First-principles data

At the r2SCAN level, an As_i^{0} center in As2 Bi1 La4 [No. 11] (periodic cell with 28 atoms) shows a DOS within ~0.4 eV of E_F of 0.693 states/eV per atom.
According to r²SCAN+D3(BJ)-ATM, a free-standing 2D crystal of B1 Ga1 N1 P1 [No. 12] (3 ML) has an electron affinity (EA) of 3.95 eV.
At the AM05 level, a P_O center (3-fold site) in As1 Bi1 Mg2 O6 [No. 63] (8.33% P substitution) (remark: doubtful: the k-mesh, or the interpolation on it, may be too coarse) shows a calculated largest energy gap near the Fermi level of 1.462 eV and a calculated gap between the highest occupied and lowest unoccupied levels of 0.000 eV.
According to PBEsol, a N_O center (2-fold site) in hexagonal KLiSO4 (site fraction 1/24) has a total spin magnetic moment of the cell of 1 μB and a highest spin magnetic moment among all atomic sites of 0.440 μB.
According to r2SCAN, a V_Bi^{0} center (site 1 of 4) in Bi8 Ca4 Ni3 [No. 115] (periodic cell with 30 atoms) has a mean outward NN displacement Δr around the defect of -0.019 Å and a maximum host-atom displacement Δr_max of 0.456 Å.
At the r2SCAN level, a Ru_Co center (next to 1 Cu, 1 In and 6 Sb) in Co2 Cu2 In3 Sb3 [No. 156] (site fraction 1/6) shows a lattice constant a of 4.170 Å, a c lattice constant of 12.95 Å, an average bond length at the dopant site (8 nearest neighbors) of 2.711 Å and a relative variation of the volume per atom of 0.992 %.
According to LDA, O5 Si2 Zn1 [No. 63] (remark: doubtful) has a harmonic mean of the directional hole effective masses of 3.239 mₑ.
At the r2SCAN level, a (11-20) film of Co3Cu (about 7 Å thick ({110} on the underlying cubic axes), with Pd for the outermost Cu) shows an electron work function of 4.49 eV.
According to PBEsol, the (001) surface of SrMnZrN3 [P21/m] (14.6 Å film) has a DOS within ~0.2 eV of E_F of 0.371 states/eV per atom, a degree of spin polarisation around E_F of -9.58 % and a highest spin magnetic moment among all atomic sites of 0.963 μB.
According to PBEsol, a V_La^{0} center in Ga2 La1 Sc1 [No. 123] (vs. pure elements, 32 atoms/cell) has a defect formation enthalpy ΔH_f of 1.82 eV.
According to vdW-DF3-opt1, Cs6 Na2 Pb7 Sb1 [No. 1] (two solute atoms near each other) has a calculated largest energy gap near the Fermi level of 0.228 eV and a calculated gap between the highest occupied and lowest unoccupied levels of 0.228 eV.
At the rev-vdW-DF2 level, an I_S center in Pb7 S2 Se5 [No. 12] (site fraction 1/6) shows a substitution energy E_sub of 0.40 eV.
At the LDA level, Sb substituting for Se (site 3 of 5) in Hf2Pt2Se5Te3 [Pm] (1 in 10) shows a DOS within ~0.4 eV of E_F of 0.288 states/eV per atom.
According to PBEsol, Mo2 O8 Zr1 [No. 15] has a formation energy per atom of -2.40 eV/atom.
According to HSE06+D3(BJ), Mo3 S4 Se6 W2 [No. 8] (remark: doubtful: it includes the strain energy of another functional's geometry) has a formation energy per atom of -0.83 eV/atom.
According to r2SCAN, V5W3 [Cmmm] has a volume per atom of 14.3 Å3/atom.
At the PBEsol level, a Sb_S center (site 1 of 2) in a sheet of I2 S2 Ti1 (site fraction 1/12) (remark: doubtful) shows an ionization potential (IP) of 5.13 eV.
At the PBEsol level, a Bi_Cu center (site 1 of 2) in Ba1 Cu3 O4 [No. 65] (16.7% Bi substitution) shows a lattice constant a of 5.646 Å, a unit cell dimension b of 11.06 Å, a c lattice constant of 3.938 Å, an average bond length at the dopant site (4 nearest neighbors) of 2.219 Å and a relative variation of the volume per atom of 4.528 %.
According to HSE06, the (101) surface plane of Ca3 Pd2 [No. 127] (14.5 Å thick film) has an electron work function of 2.92 eV.
According to HSE06, the (110) surface plane of As4 La5 S1 [No. 139] (6.1 Å thick film) has a calculated energy gap of 0.00 eV.
At the HSE06 level, the (10-10) surface plane of Cl3 Co1 K1 [No. 194] (5.9 Å thick film) shows an ionization potential (IP) of 6.70 eV.
At the HSE06 level, Pt7 V1 Zn1 [No. 44] shows a volume per atom of 14.7 Å3/atom.
According to BEEF-vdW, a V_Cu^{0} center in C2 Cu1 N1 Zr4 [No. 166] (vs. pure elements, 32 atoms/cell) (remark: doubtful: it includes the strain energy of another functional's geometry) has a defect formation enthalpy ΔH_f of 0.82 eV.
According to r2SCAN, Br substituting for S (next to 2 Ag and 2 Pt) in Pt2AgS4 [P2/m] (1 in 16) has a lattice constant a of 6.322 Å, a unit cell dimension b of 7.239 Å, a c lattice constant of 6.806 Å, an average bond length at the dopant site (4 nearest neighbors) of 2.773 Å and a relative variation of the volume per atom of 1.940 %.
According to HSE06, a Co_Sb center in famatinite-type Cu3SbSe4 (site fraction 1/4) (remark: doubtful: the k-mesh, or the interpolation on it, may be too coarse) has a total spin magnetic moment of the cell of 1.758 μB and a highest spin magnetic moment among all atomic sites of 2.356 μB.
At the HISS level, a (110)-cut slab of La2 Sc1 (ca. 10 Å thick) shows a DOS within ~0.2 eV of E_F of 1.159 states/eV per atom.
At the mTASK level, Ti4IrAu [P4/mmm] shows a DOS within ~0.2 eV of E_F of 0.386 states/eV per atom.
According to r2SCAN, the (110) surface of RhAuCuZn [F-43m] (4.3 Å film) has an average distance from each atom to its closest neighbor of 2.568 Å, a film thickness measured between the outermost atomic centers of 2.425 Å and a minimum nearest-neighbour distance of 2.514 Å.
According to r2SCAN, a V_Ta^{0} center in Mo1 Ta2 W9 [No. 139] (vs. pure elements, 24 atoms/cell) has a defect formation enthalpy ΔH_f of 4.60 eV.
According to PET-OMAD-S (machine-learned potential), a neutral B interstitial in HfZr4TiSi4 [P4/m] (30-atom cell, from the pure elements) has a defect formation enthalpy ΔH_f of -0.70 eV.
According to PBEsol, the (11-20) surface plane of Hg1 S2 Zn1 [No. 160] (4.0 Å thick film) has an electron affinity (EA) of 3.99 eV.
At the PET-MAD-S 1.6+D3(BJ) (machine-learned potential) level, Te substituting for Se (next to 4 Cd) in Cd2ZnS2Se [R3] (1 in 4) shows a substitution energy E_sub of 0.83 eV.